Formula	Symmetry	Theory	Result
Li₃AlMo₂O₁₄As₂	P1̄	r2SCAN	bulk modulus divided by modulus of rigidity 1.78; longitudinal acoustic velocity 6.02 km/s; transverse sound velocity 3.41 km/s; mean acoustic wave velocity 3.79 km/s; Debye characteristic temperature 506 K; minimum lattice thermal conductivity 1.4 W/(m·K)
Ag₂PtCa₈	Cm	r2SCAN	theoretical Eg 0.00 eV
Al₃Pd₂Ca₃	Pnma	r2SCAN	Drude plasma energy ħΩ_p 2.08 eV; RMS Fermi velocity 2.84 ×10⁵ m/s; ρ0 × λ 34.7 ×10⁻¹⁶ Ω m²; minimum plasma energy ħω_p 1.86 eV; maximum Drude plasma frequency 2.44 eV; ρλ along the most favorable axis 27.6 ×10⁻¹⁶ Ω m²
Tb5Pd2In4	Pbam	r2SCAN	shortest Tb–Pd bond length 2.85 Å; shortest Pd–In bond length 2.94 Å; shortest Tb–In bond length 3.22 Å